First-principles data

HSE06 with spin–orbit coupling gives holes in Ba6Mg7H26 in Immm a thermoelectric power at 300 K and a carrier density of 1e+18 cm⁻³ of 627 μV K⁻¹, a thermoelectric power at 300 K and a carrier density of 1e+19 cm⁻³ of 429 μV K⁻¹, a thermoelectric power at 300 K and a carrier density of 1e+20 cm⁻³ of 232 μV K⁻¹ and a thermoelectric power at 300 K and a carrier density of 1e+21 cm⁻³ of 38 μV K⁻¹. r²SCAN with spin–orbit coupling gives electron carriers in AgScTe2 in P-3m1 (remark: The undoped crystal's own electrons and holes change the coefficient by 10 μV/K or more up to 10¹⁸ per cm³ at 300 K, up to 10²⁰ at 600 K and up to 10²⁰ at 900 K, and the second set's often at heavier doping and lower temperature too. Those values, of which some even have their sign reversed, hang on the gap, and on giving electrons and holes the same relaxation time. r2SCAN usually makes a gap too narrow. HSE06 gives these bands a gap of 0.52 eV) a thermoelectric power at 300 K and a carrier density of 1e+18 cm⁻³ of -187 μV K⁻¹, a thermoelectric power at 300 K and a carrier density of 1e+19 cm⁻³ of -332 μV K⁻¹, a thermoelectric power at 300 K and a carrier density of 1e+20 cm⁻³ of -162 μV K⁻¹ and a thermoelectric power at 300 K and a carrier density of 1e+21 cm⁻³ of -61 μV K⁻¹. r²SCAN with spin–orbit coupling gives hole transport in BGaO4Pb in Pnma a thermoelectric power at 300 K and a carrier density of 1e+18 cm⁻³ of 631 μV K⁻¹, a thermoelectric power at 300 K and a carrier density of 1e+19 cm⁻³ of 433 μV K⁻¹, a thermoelectric power at 300 K and a carrier density of 1e+20 cm⁻³ of 237 μV K⁻¹ and a thermoelectric power at 300 K and a carrier density of 1e+21 cm⁻³ of 67 μV K⁻¹. r²SCAN with spin–orbit coupling gives hole transport in Bi3SbTe6 in R-3m (remark: The undoped crystal's own electrons and holes change the coefficient by 10 μV/K or more up to 10¹⁹ per cm³ at 300 K, up to 10²⁰ at 600 K and up to 10²⁰ at 900 K, and the second set's often at heavier doping and lower temperature too. Those values hang on the gap, and on giving electrons and holes the same relaxation time. r2SCAN usually makes a gap too narrow. HSE06 gives these bands a gap of 0.12 eV) a thermoelectric power at 300 K and a carrier density of 1e+18 cm⁻³ of 144 μV K⁻¹, a thermoelectric power at 300 K and a carrier density of 1e+19 cm⁻³ of 250 μV K⁻¹, a thermoelectric power at 300 K and a carrier density of 1e+20 cm⁻³ of 116 μV K⁻¹ and a thermoelectric power at 300 K and a carrier density of 1e+21 cm⁻³ of 33 μV K⁻¹. r²SCAN with spin–orbit coupling predicts that hole transport in O5SeU in P21/m has a thermoelectric power at 300 K and a carrier density of 1e+18 cm⁻³ of 648 μV K⁻¹, a thermoelectric power at 300 K and a carrier density of 1e+19 cm⁻³ of 450 μV K⁻¹, a thermoelectric power at 300 K and a carrier density of 1e+20 cm⁻³ of 258 μV K⁻¹ and a thermoelectric power at 300 K and a carrier density of 1e+21 cm⁻³ of 98 μV K⁻¹. r²SCAN with spin–orbit coupling predicts that electron carriers in CrB-type GeSr in Cmcm (remark: The undoped crystal's own electrons and holes change the coefficient by 10 μV/K or more up to 10²¹ per cm³ at 300 K, up to 10²¹ at 600 K and up to 10²¹ at 900 K, and the second set's often at heavier doping and lower temperature too. Those values hang on the overlap, and on giving electrons and holes the same relaxation time. r2SCAN can close a real gap) has a thermoelectric power at 300 K and a carrier density of 1e+18 cm⁻³ of -3 μV K⁻¹, a thermoelectric power at 300 K and a carrier density of 1e+19 cm⁻³ of -3 μV K⁻¹, a thermoelectric power at 300 K and a carrier density of 1e+20 cm⁻³ of -3 μV K⁻¹ and a thermoelectric power at 300 K and a carrier density of 1e+21 cm⁻³ of -5 μV K⁻¹. HSE06 with spin–orbit coupling gives hole transport in AlGaSe4Sr in P4/nbm a thermoelectric power at 300 K and a carrier density of 1e+18 cm⁻³ of 616 μV K⁻¹, a thermoelectric power at 300 K and a carrier density of 1e+19 cm⁻³ of 418 μV K⁻¹, a thermoelectric power at 300 K and a carrier density of 1e+20 cm⁻³ of 224 μV K⁻¹ and a thermoelectric power at 300 K and a carrier density of 1e+21 cm⁻³ of 62 μV K⁻¹. r²SCAN with spin–orbit coupling predicts that electron carriers in AlGaS3 in Cc has a thermoelectric power at 300 K and a carrier density of 1e+18 cm⁻³ of -403 μV K⁻¹, a thermoelectric power at 300 K and a carrier density of 1e+19 cm⁻³ of -226 μV K⁻¹, a thermoelectric power at 300 K and a carrier density of 1e+20 cm⁻³ of -152 μV K⁻¹ and a thermoelectric power at 300 K and a carrier density of 1e+21 cm⁻³ of -88 μV K⁻¹. r²SCAN with spin–orbit coupling predicts that electron carriers in F14Sr4Zn3 in P-62m has a thermoelectric power at 300 K and a carrier density of 1e+18 cm⁻³ of -422 μV K⁻¹, a thermoelectric power at 300 K and a carrier density of 1e+19 cm⁻³ of -230 μV K⁻¹ and a thermoelectric power at 300 K and a carrier density of 1e+20 cm⁻³ of -78 μV K⁻¹. r²SCAN with spin–orbit coupling gives holes in ZnAl4O7 in C2/c (remark: The holes are so heavy that they may hop rather than move in bands, which the calculation assumes) a thermoelectric power at 300 K and a carrier density of 1e+18 cm⁻³ of 791 μV K⁻¹, a thermoelectric power at 300 K and a carrier density of 1e+19 cm⁻³ of 593 μV K⁻¹, a thermoelectric power at 300 K and a carrier density of 1e+20 cm⁻³ of 395 μV K⁻¹ and a thermoelectric power at 300 K and a carrier density of 1e+21 cm⁻³ of 200 μV K⁻¹. r²SCAN with spin–orbit coupling predicts that electron carriers in NaO5PTe in P-1 has a thermoelectric power at 300 K and a carrier density of 1e+18 cm⁻³ of -604 μV K⁻¹, a thermoelectric power at 300 K and a carrier density of 1e+19 cm⁻³ of -407 μV K⁻¹, a thermoelectric power at 300 K and a carrier density of 1e+20 cm⁻³ of -216 μV K⁻¹ and a thermoelectric power at 300 K and a carrier density of 1e+21 cm⁻³ of -66 μV K⁻¹. r²SCAN with spin–orbit coupling predicts that hole transport in BiF5 in I4/m (remark: The holes are so heavy that they may hop rather than move in bands, which the calculation assumes) has a thermoelectric power at 300 K and a carrier density of 1e+18 cm⁻³ of 842 μV K⁻¹, a thermoelectric power at 300 K and a carrier density of 1e+19 cm⁻³ of 644 μV K⁻¹, a thermoelectric power at 300 K and a carrier density of 1e+20 cm⁻³ of 446 μV K⁻¹ and a thermoelectric power at 300 K and a carrier density of 1e+21 cm⁻³ of 250 μV K⁻¹. HSE06 with spin–orbit coupling predicts that holes in Zn4TeSe3 in R3m has a thermoelectric power at 300 K and a carrier density of 1e+18 cm⁻³ of 414 μV K⁻¹, a thermoelectric power at 300 K and a carrier density of 1e+19 cm⁻³ of 217 μV K⁻¹ and a thermoelectric power at 300 K and a carrier density of 1e+20 cm⁻³ of 48 μV K⁻¹. r²SCAN with spin–orbit coupling gives hole transport in Ag2BaGeS3Se in Cm (remark: The undoped crystal's own electrons and holes change the coefficient by 10 μV/K or more up to 10¹⁸ per cm³ at 900 K, and the second set's often at heavier doping and lower temperature too. Those values hang on the gap, and on giving electrons and holes the same relaxation time. r2SCAN usually makes a gap too narrow. HSE06 gives these bands a gap of 1.44 eV) a thermoelectric power at 300 K and a carrier density of 1e+18 cm⁻³ of 414 μV K⁻¹, a thermoelectric power at 300 K and a carrier density of 1e+19 cm⁻³ of 223 μV K⁻¹, a thermoelectric power at 300 K and a carrier density of 1e+20 cm⁻³ of 75 μV K⁻¹ and a thermoelectric power at 300 K and a carrier density of 1e+21 cm⁻³ of 34 μV K⁻¹. r²SCAN with spin–orbit coupling predicts that hole transport in AgBaLaO3 in P21/m has a thermoelectric power at 300 K and a carrier density of 1e+18 cm⁻³ of 753 μV K⁻¹, a thermoelectric power at 300 K and a carrier density of 1e+19 cm⁻³ of 555 μV K⁻¹, a thermoelectric power at 300 K and a carrier density of 1e+20 cm⁻³ of 357 μV K⁻¹ and a thermoelectric power at 300 K and a carrier density of 1e+21 cm⁻³ of 165 μV K⁻¹. HSE06 with spin–orbit coupling gives hole transport in CaLaO6SbSr in Pc (remark: The holes are so heavy that they may hop rather than move in bands, which the calculation assumes) a thermoelectric power at 300 K and a carrier density of 1e+18 cm⁻³ of 751 μV K⁻¹, a thermoelectric power at 300 K and a carrier density of 1e+19 cm⁻³ of 552 μV K⁻¹, a thermoelectric power at 300 K and a carrier density of 1e+20 cm⁻³ of 355 μV K⁻¹ and a thermoelectric power at 300 K and a carrier density of 1e+21 cm⁻³ of 165 μV K⁻¹.